Computed values

* orthorhombic Ga2AlBP4 (Amm2), [010] axis strained uniaxially by -3%: HLE16 average ε_∞ 8.335, directionally averaged long-wavelength refractive index 2.887
* tetragonal RbNaCdSe2 (I-4m2): EV93 average ε_∞ 4.603, directionally averaged long-wavelength refractive index 2.146
* cubic K3VSe4 (I-43m): DFT (PBEsol) (remark: doubtful) average ε_∞ 5.323, directionally averaged long-wavelength refractive index 2.307
* monoclinic Be2HgZnTe4 (Cm): DFT (PBEsol) (remark: doubtful) average ε_∞ 9.460, directionally averaged long-wavelength refractive index 3.076
* monoclinic In2GaAlP4 (Cm), -1.2% (100) biaxial strain: DFT (PBEsol) (remark: doubtful) average ε_∞ 10.18, directionally averaged long-wavelength refractive index 3.190
* orthorhombic ordered Cs0.25Li0.75Cl (Cmmm): r2SCAN+D3(BJ) average ε_∞ 2.720, directionally averaged long-wavelength refractive index 1.649
* PbGe3O8 (R-3): DFT (PBEsol) (remark: doubtful) average ε_∞ 7.800, directionally averaged long-wavelength refractive index 2.793
* Li2CdSiSeTe3 (Cm): DFT (PBEsol) (remark: doubtful) average ε_∞ 7.215, directionally averaged long-wavelength refractive index 2.686
* SrPbHf2S4O2 (Imm2): AK13 average ε_∞ 6.091, directionally averaged long-wavelength refractive index 2.468
* tetragonal ordered In0.6Al0.4P (I-4m2), -2% (001) biaxial strain: DFT (PBEsol) (remark: doubtful) average ε_∞ 9.786, directionally averaged long-wavelength refractive index 3.128
* tetragonal Cs4RbAgO2Te (P4/mmm): GAM (remark: doubtful) average ε_∞ 3.700, directionally averaged long-wavelength refractive index 1.923
* In2Ga2Se3S (Pm): DFT (r2SCAN) (remark: doubtful) average ε_∞ 7.304, directionally averaged long-wavelength refractive index 2.703
* monoclinic MgAu2GeS2Se2 (C2): DFT (PBEsol) (remark: doubtful) average ε_∞ 7.882, directionally averaged long-wavelength refractive index 2.808
* triclinic ordered Si0.125Ge0.875O2 (P1): DFT (r2SCAN) average ε_∞ 2.949, directionally averaged long-wavelength refractive index 1.717
* Fr3TeS (P-6): DFT (r2SCAN) average ε_∞ 3.889, directionally averaged long-wavelength refractive index 1.972
* tetragonal barium indate (I-42m): HLE16 average ε_∞ 3.586, directionally averaged long-wavelength refractive index 1.894, optical birefringence (extraordinary minus ordinary) -0.033